Relaxed structures from a DFT study of Ge on Y's site next to a vacancy of O in Y2O3 (Ia-3); on the Y site with 6 O at a mean 2.28 Å

They can include metastable forms, forms that only their symmetry keeps from distorting, and reference structures, such as a clean host or a free molecule. Many lattices were held, and may come from another functional. Learned potentials proposed many of the starting structures, and made any amorphous part.

A supercell with the defect (1 Ge, 95 O and 63 Y atoms, net moment 1 μB), relaxed in HSE06:
159
Lattice="0 -10.6089 -10.6089 -10.6089 10.6089 0 10.6089 0 -10.6089" pbc="T T T"
O 6.787 -6.686 -20.17
O 9.529 -9.117 -19.808
O 1.387 -1.052 -19.689
Y 7.608 -5.303 -18.567
Y -2.304 0.004 -18.57
Y 5.305 -2.645 -18.227
Y -0.009 2.655 -18.216
O 9.227 -6.331 -17.385
O 3.93 -4.259 -17.409
O 1.384 1.06 -17.402
O 6.348 -6.797 -17.293
O 1.045 -3.816 -17.292
O -1.042 -1.487 -17.285
O 6.798 -3.921 -16.956
O 3.823 -1.378 -16.966
O -1.491 1.386 -16.938
Y 7.951 -7.611 -15.911
Y 0.008 -5.316 -15.899
Y 5.299 -5.309 -15.918
Y 10.599 -5.287 -15.902
Y 2.651 -2.998 -15.92
Y -2.638 -2.313 -15.916
Y 0.002 0.003 -15.916
Y 2.651 2.306 -15.914
O 3.811 -6.715 -14.864
O -1.48 -3.919 -14.87
O 1.495 -1.378 -14.872
O -3.845 1.373 -14.875
O 9.101 -3.933 -14.843
O 4.266 -3.818 -14.54
O -4.251 -1.502 -14.542
O 6.381 -1.496 -14.538
O 1.049 1.491 -14.531
O -1.046 3.82 -14.53
O 3.903 -9.658 -14.37
O 6.667 -6.367 -14.418
O 1.389 -4.255 -14.429
O -1.38 -1.041 -14.423
O 3.93 1.042 -14.426
Y 5.291 -7.957 -13.596
Y 0.004 -2.652 -13.613
Y -2.287 -5.313 -13.252
Y 3.001 -5.306 -13.257
Y -3.006 -0.004 -13.268
Y 2.307 0 -13.265
Y 7.615 0.001 -13.252
Y -2.333 5.281 -13.253
Y 0.042 -8.002 -12.888
Y -5.289 -2.671 -12.932
Y 5.307 -2.656 -12.917
Y 0 2.65 -12.916
O -6.711 -0.999 -12.214
O 1.389 -6.306 -12.095
O -3.925 -4.259 -12.098
O 6.666 -4.266 -12.094
O 3.926 -1.045 -12.103
O -1.384 1.04 -12.106
O 1.377 4.276 -12.118
O 4.268 -6.791 -11.986
O -1.047 -3.804 -11.987
O 1.046 -1.485 -11.994
O -4.259 1.493 -11.998
O 6.34 1.481 -11.993
O 4.255 3.826 -11.995
O -1.1 6.748 -11.99
O 3.814 -3.92 -11.654
O -3.841 -1.379 -11.659
O 6.793 -1.385 -11.656
O 1.489 1.387 -11.657
O -1.489 3.911 -11.651
O -1.488 -6.684 -11.637
O 1.32 -9.08 -11.416
Y 2.625 -7.599 -10.595
Y -5.302 -5.302 -10.606
Y -0.003 -5.302 -10.609
Y 5.294 -5.308 -10.605
Y -2.655 -2.997 -10.61
Y -8.002 -2.311 -10.616
Y 2.651 -2.304 -10.614
Y -5.319 0.027 -10.615
Y 0.002 0.002 -10.617
Y 5.305 -0.001 -10.609
Y -2.653 2.301 -10.615
Y 7.967 2.3 -10.605
Y 2.655 3.003 -10.615
Y -0.003 5.301 -10.604
Y -2.664 7.609 -10.592
O 1.49 -3.91 -9.554
O -1.491 -1.376 -9.57
O -6.779 1.394 -9.557
O 3.806 1.381 -9.565
O -3.813 3.919 -9.565
O 1.496 6.671 -9.559
O -1.525 9.213 -9.529
O -6.342 -1.476 -9.26
O 1.033 -6.752 -9.192
O -4.261 -3.814 -9.229
O 4.261 -1.494 -9.226
O -1.05 1.492 -9.233
O 1.043 3.812 -9.244
O -4.26 6.788 -9.223
O -1.384 -4.244 -9.11
O 1.38 -1.039 -9.131
O -3.93 1.035 -9.137
O 6.668 1.041 -9.114
O -6.678 4.278 -9.086
O 3.923 4.258 -9.124
O -1.379 6.337 -9.123
Y 0.005 -2.638 -8.3
Y 5.3 2.647 -8.301
Y -5.305 2.654 -8.304
Y -0.004 7.963 -8.305
Y 2.29 -5.306 -7.958
Y -7.609 0.006 -7.965
Y -2.312 -0.006 -7.977
Y 2.994 -0.002 -7.962
Y -2.992 5.295 -7.959
Y 2.31 5.311 -7.958
Y 0.002 2.67 -7.631
Y -5.289 7.95 -7.621
O -3.916 -1.046 -6.799
O 1.362 1.032 -6.821
O -1.372 4.256 -6.795
O -6.677 6.345 -6.779
O -3.936 9.553 -6.796
O 1.061 -3.795 -6.667
O -1.035 -1.462 -6.681
O -6.34 1.495 -6.678
O 4.254 1.47 -6.671
O -4.245 3.807 -6.681
O -1.51 1.389 -6.362
O 1.5 3.924 -6.375
O -3.808 6.676 -6.354
O 3.792 -1.401 -6.347
O -9.126 3.943 -6.321
Y -2.633 -2.309 -5.307
Y -5.296 0 -5.308
Y -0.078 0.139 -5.313
Y 2.606 2.307 -5.3
Y -2.644 3.018 -5.282
Y -5.279 5.277 -5.303
Y -7.873 7.544 -5.342
Y -5.297 10.584 -5.322
O -3.8 1.377 -4.258
O -6.799 3.927 -4.257
O 0.904 1.666 -4.086
O -1.073 3.851 -3.91
O -6.32 6.764 -3.938
O -1.294 -1.049 -3.809
O -3.929 4.256 -3.805
O -9.214 6.474 -3.806
Y -5.305 2.647 -2.996
Y -0.052 -2.683 -2.878
Ge -7.94 10.402 -2.848
Y -7.605 5.315 -2.648
O -1.409 1.03 -1.492
O -9.71 8.913 -1.212
O -6.788 6.703 -1.058
Y 0.021 -0.006 -0.028
